Computed values

With vdW-DF3-opt2, we obtain for BaO5SrZn3 (Amm2, orthorhombic) a density of electronic states g(E) within roughly 0.2 eV on either side of the Fermi level of 0.094 states/eV per atom. Calculations on ZrAlSe (P4/nmm) with PBEsol yield a density of electronic states g(E) within roughly 0.2 eV on either side of the Fermi level of 0.488 states/eV per atom, a second-order elastic constant C11 of 132.6 GPa, a second-order elastic constant C12 of 141.8 GPa, a second-order elastic constant C13 of 65.60 GPa, a second-order elastic constant C33 of 162.9 GPa and a second-order elastic constant C44 of 59.21 GPa.